Computed values

We ran PBE0-D3(BJ)//ωB97X-D3(BJ) on the gas-phase dissociative electron attachment e⁻ + Ti(SiH3)(NMe2)3 → Ti(SiH3)(NMe2)2⁻ + NMe2 (remark: not checked against measurements) and found that its reaction threshold energy from thermochemistry at 0 K is 2.62 eV.

When Si–Ge bond cleavage in Si(OH)3-GeH3 (a cluster model of SiGe) by NH2O⁻ in aqueous solution (3 extra explicit H2O, [etchant] = 1 M, associative pathway) is calculated with r²SCAN-D4/SMD//B3LYP-D4 (remark: this method missed its lab check), the relative Gibbs energy of the pre-reactive complex (25 °C, separated reactants as zero) is -35.1 kJ/mol, the Gibbs energy of activation Δ‡G for TS1 measured from the isolated reactants (formation of the Si-O bond, 25 °C) is 7.9 kJ/mol, the ΔG(INT1, adduct) at 25 °C relative to separated reactants is -4.3 kJ/mol, the Gibbs energy of the Si–Ge cleavage transition state (TS2) at 25 °C measured from the reactants at infinite separation is 0.6 kJ/mol, the ΔG(IM2) relative to isolated reactants (bond cleaved, new group on central atom, T = 25 °C) is -46.1 kJ/mol and the Gibbs energy ΔG of transition state 3 (hydrogen transfer step) with respect to infinitely separated reactants at 25 °C is -40.3 kJ/mol.